In-Ga-Zn oxide (amorphous, 1:4:1 metal atomic ratio), O atom (bonded to 2 In and 1 Ga; 3.14 Å from the defect) at interstitial H (charge -1; as a hydroxyl; nearest metals Ga at 2.4 Å, Zn at 2.4 Å, Ga at 2.5 Å, Ga at 2.5 Å and In at 2.8 Å)
functional: HSE06 on r2SCAN geometries
remark: such values missed their lab check; a learned potential made the glass; metals trap two of the electrons, and in HSE06 such forms are almost never as stable as charge +1
¹⁷O quadrupolar coupling constant C_Q: 5.27 MHz

4H-SiC [P63mc], Ga_Si-Ga_Si, lowest formation energy configuration for each q
functional: HSE06
remark: not checked against measurements
lowest principal value of the force dipole tensor at defect charge q = -1, Fermi level at the top of the valence band (positive when it dilates the crystal): 4.1 eV
intermediate principal component of the defect elastic dipole in charge state -1, Fermi energy at the valence-band maximum, positive for a defect that expands the host: 15.3 eV
highest elastic dipole principal value for the defect with charge -1, Fermi level at the top of the valence band (expansion positive): 19.1 eV

ordered Hf0.5Zr0.5O2 [Pc], Si_Hf-C_O, polar orthorhombic phase, Hf and Zr in alternate (001) planes, charge -1, spin 1/2, on the O site with 2 Hf and 2 Zr at a mean 2.19 Å, about C1 symmetry, nucleus: Si with 3 O at 1.67 to 1.74 Å and 1 C at 1.87 Å, part of the defect, 1.87 Å from the atom with the most spin
functional: PBEsol on HSE06 geometries
remark: this charge is never the stable one; the isotropic part lacks core polarization
²⁹Si Fermi contact term: 40.2 MHz
²⁹Si dipolar hyperfine coupling T (A∥ = a_iso + 2T): 1.01 MHz

Mn/Ta(110), single adatom at a close-packed step
functional: transition-state theory on RPBE with PBEsol's prefactor
remark: the same calculation in r2SCAN+rVV10 missed its lab check on barriers; functionals disagree on its spin
hopping rate per path along the step edge, at its foot, at 25 °C: 6.7e+06 s⁻¹
hopping rate per path along the step edge, at its foot, at 100 °C: 9.4e+07 s⁻¹
hopping rate per path along the step edge, at its foot, at 250 °C: 1.9e+09 s⁻¹
hopping rate per path along the step edge, at its foot, at 400 °C: 1e+10 s⁻¹

HCOOH(ads) → CHOH(ads) + O(ads) on Ru(0001) at a PF3 precoverage of 2.9 nm⁻², 1.02 nm² surface supercell
functional: rev-vdW-DF2
length of the breaking O-C bond in the transition state: 1.76 Å
ν‡ (magnitude of the imaginary frequency, fixed slab): 311 cm^-1
net adsorbate charge at the transition state from Bader analysis: -0.57 e
zero-point energy correction to the forward activation energy: -0.04 eV

Si(001)–Si4O5N2 interface, Si atom (bonded to 1 H at 1.47 Å, 2 O at 1.61 to 1.62 Å and 1 N at 1.72 Å; 1.9 Å from the defect's centre; 4.6 Å into the amorphous Si4O5N2 from the other interface) at an O vacancy (charge +1; spin moment 1 μB; 4.7 Å into the amorphous Si4O5N2 from the interface) in a stack
functional: HSE06 ΔSCF
remark: atoms' shifts narrowly missed their lab check; one small model of the interface; the mean of any spin-split line; atoms move off their sites; a bond of the stack has broken; the frozen core made Si's shifts 12% too large in test molecules; includes this model's interface dipole
Si 2p core-level shift relative to the mean binding energy inside defect-free Si: 3.33 eV

the aqueous cleavage of the Si-O bond of SiF3-OSi(OH)3 (a cluster model of SiO2) by water, 1 further explicit water, in pure water, associative path
functional: ωB97M-V/C-PCM//B3LYP-D4
remark: this method missed its lab check; the change with temperature is unreliable; the vibrations don't confirm a saddle
log10 of the per-bond transition state theory rate in s⁻¹ at 80 °C in pure H2O: 2.8
log10 of the per-bond transition state theory rate in s⁻¹ at 160 °C in pure H2O: 3.1

amorphous Ga-Zn oxide (Ga:Zn = 2:1), O atom (bonded to 3 Ga; 2.80 Å from the defect) at an O vacancy with one H 3.6 Å away (charge -1; as H on metal; the missing O was bonded to 2 Ga and 1 Zn; the metals nearest to the vacant site are Ga at 1.5 Å, Ga at 1.6 Å, Zn at 2.1 Å, Ga at 3.2 Å and Ga at 3.2 Å)
functional: LAK on r2SCAN geometries
remark: such values missed their lab check; a learned potential made the glass; metals trap two of the electrons; includes a lasting rearrangement of the glass
¹⁷O quadrupolar coupling constant C_Q: 5.36 MHz

amorphous Ga2O3, O atom (bonded to 3 Ga; 2.89 Å from the defect) (the lower in coupling of 2 such) at an O vacancy holding one H (charge +1; as H on metal; the missing O was bonded to 3 Ga; nearest metals Ga at 1.7 Å, Ga at 1.9 Å, Ga at 2.8 Å, Ga at 2.9 Å and Ga at 3.2 Å)
functional: LAK on r2SCAN geometries
remark: such values missed their lab check; a learned potential made the glass
¹⁷O quadrupolar coupling constant C_Q: 4.61 MHz

alpha-Al2O3 [R-3c], O_i-Si_Al, charge +1, C1 symmetry, atom: the defect's Si, with 6 O as neighbours
functional: r2SCAN
ωE (stiffest axis, all other atoms clamped): 743 cm^-1
ν̃_E (intermediate-stiffness axis, all other atoms fixed): 481 cm^-1
Einstein wavenumber along the softest principal axis (all other atoms fixed): 474 cm^-1

C11b-WSi2 (112)[1-10] STGB with interstitial C, one segregated atom for every 0.82 nm² of boundary
functional: r2SCAN
remark: not checked against measurements
change in ideal work of separation per segregant atom, Rice-Wang thermodynamic model, segregant at its most favourable site on either fracture surface (negative if embrittling): -1.39 eV
change in work of separation per unit area (solute at its most stable site on either fracture surface): -0.27 J/m2

amorphous In-Ga-Zn oxide (In:Ga:Zn = 3:1:2), Zn atom (neighbours O at 1.91, 1.91, 2.09 and 2.21 Å; nearest metal Ga at 3.12 Å; 2.15 Å from the defect) at an O vacancy (charge +2; the missing O was bonded to 2 In and 1 Zn; nearest metals Zn at 2.2 Å, In at 2.3 Å, In at 2.4 Å, Zn at 2.7 Å and In at 3.0 Å)
functional: HSE06 ΔSCF on r2SCAN geometries
remark: not checked against measurements; a learned potential made the glass; includes a lasting rearrangement of the glass; without the cell's charged background, about 0.2 eV higher per unit of positive charge
Zn 2p core-level binding energy shift relative to the Zn average in the defect-free film: 0.20 eV

low quartz (SiO2), Cu_i-Mg_Si, charge +2, spin 3/2, about C1 symmetry, nucleus: O with 1 Si at 1.62 Å, 1 Mg at 1.91 Å and 1 Cu at 1.92 Å, 3.24 Å from the atom with the most spin
functional: HSE06
¹⁷O principal hyperfine coupling constant (smallest in magnitude): -10.4 MHz
¹⁷O HFC principal value Aii (second largest in magnitude): -11.4 MHz
principal component of A(¹⁷O) with the largest absolute value: -26.5 MHz
core-polarisation term of the isotropic ¹⁷O HFCC: 4.36 MHz

Ti_3 on Mo(110)-(2×1)-O (0.5 ML, threefold hollow sites), lowest energy found, reactions with the surface allowed
functional: PBEsol
remark: the same calculation in r2SCAN+rVV10 missed its lab check; it reacts with the surface, and a lower structure may well be missing
Eb/n relative to isolated adatoms (positive = attractive): 0.89 eV
energy per atom relative to the bulk metal: -0.97 eV
Eb/n relative to isolated gas-phase atoms (positive = bound): 6.79 eV

decomposition of chemisorbed or physisorbed SiCl3 to surface-bound SiCl2 and Cl on Si/Ti-terminated Ti5Si3(0001)
functional: harmonic transition-state theory on RPBE//rev-vdW-DF2
remark: the program warned about an electronic state; the barrier may be too low, as DFT didn't follow the whole path
200 °C forward rate constant, log10(k/s⁻¹): 5.9
300 °C forward rate constant, log10(k/s⁻¹): 7.2
400 °C forward rate constant, log10(k/s⁻¹): 8.0
base-10 logarithm of the per-site reverse rate constant in s⁻¹ at 300 °C and unit coverages: -3.8

H-passivated Ge(111) (one H per top Ge atom) in which 7.2 H/nm² have been swapped for Br, surface unit cell of 1.25 nm²
functional: r2SCAN+rVV10
nbb,broken per simulation cell: 0

tantalum aluminum carbide (Ta2AlC) [P63/mmc], molybdenum diffusion via vacancies, replacing aluminum, with an aluminum-site vacancy as its partner
functional: PBEsol on r2SCAN geometries
remark: not checked against measurements
solute–vacancy binding enthalpy at 0 K (positive when the pair is bound): -0.03 eV

aluminum- and molybdenum-codoped HfO2, space group Pbcn (No. 60), cation-site fractions 12.5% Al and 6.25% Mo, stress-free, Hf26Al4Mo2O64 SQS supercell, one configuration
functional: r2SCAN+rVV10
remark: not checked against measurements
minimum pseudocubic lattice parameter: 4.838 Å
intermediate-length cell edge in the pseudocubic setting: 5.124 Å
longest cell edge in the pseudocubic setting: 5.651 Å

Si0.5Ge0.5(100)-(2×1) slab whose dimer atoms each carry one H, Si atom (in C4H13N2Si; bonded to H and 2 N, and to Si of the surface) of the adsorbed product of the step Si-H* + SiH(NMe2)3 → Si-SiH(NMe2)2* + HNMe2, at a coverage of 0.82/nm²
functional: r2SCAN ΔSCF on r2SCAN+rVV10 geometries
remark: not checked against measurements; one random arrangement of the alloy; the product may have lower forms
Si 2p3/2 binding energy shift referenced to Si bonded to H and 3 N in gaseous SiH(NMe2)3: -1.22 eV
initial-state part of the Si 2p3/2 shift (relative to Si bonded to H and 3 N in gaseous SiH(NMe2)3): 0.70 eV
final-state (screening) part of the Si 2p3/2 shift (relative to Si bonded to H and 3 N in gaseous SiH(NMe2)3): -1.92 eV

Pd at the Cu(111)/bilayer graphene coincidence interface, one solute atom per 0.66 nm², matched at 12:13 surface cells, rotated by 16.1°, graphene strained by -1.5% and -1.5%
functional: r2SCAN+rVV10
remark: not checked against measurements; an idealized interface, with no sites tried inside the graphene
free-surface segregation energy from a substitutional site in bulk Cu (negative if bound) (solute on the graphene fracture surface): 3.30 eV

the gas-phase abstraction YCl3 + SiCl3 → YCl2 + SiCl4
functional: r2SCAN-D4//ωB97X-D3(BJ)
remark: the same calculation in ωB97M-V missed its lab check on transition metals' reaction enthalpies
enthalpy of reaction at 298 K: 69.7 kJ mol⁻¹

orthorhombic Hf0.5Zr0.5O2 capacitor with W(001) electrodes, O atom (bonded to 1 Hf at 1.98 Å and 1 Zr at 1.99 Å with an angle of 153°; 2.8 Å from the defect's centre; 4.2 Å into the orthorhombic Hf0.5Zr0.5O2 from the electrode's outer plane that the polarization points away from) at N on O's site (1.8 Å into the orthorhombic Hf0.5Zr0.5O2 from the electrode's outer plane that the polarization points away from) in a stack
functional: PBEsol ΔSCF on r2SCAN geometries
remark: atoms' shifts narrowly missed their lab check; one small model of the interface
O 1s core-level shift relative to the same atom in the defect-free structure: 0.29 eV
ΔEB^initial(O 1s) vs. the same atom without the defect: 0.29 eV
final-state relaxation contribution to the O 1s BE shift vs. the same atom with no defect: 0.00 eV

P-4m2 InAlP2 with 6.8×10²⁰ Zn atoms/cm³ occupying 6.25% of the In positions, ordered-alloy model without spin-orbit coupling, periodic arrangement of neutral dopant atoms, undoped bulk r2SCAN cell dimensions
functional: HSE06 on r2SCAN geometries
remark: not checked against measurements
hole–dopant coupling strength (RMS matrix element × cell volume, Δk = 0.55 Å⁻¹, 0.19 eV from the VBM): 42 eV Å³

initially unpassivated gold (100) surface with iodine adsorbed to an areal density of 5.9 atoms/nm², reaction I(g) → I(surface), surface unit cell of 1.34 nm²
functional: RPBE//r2SCAN+rVV10
remark: r2SCAN+rVV10 missed its lab check
mean ΔE_rxn from zero up to this coverage: -1.55 eV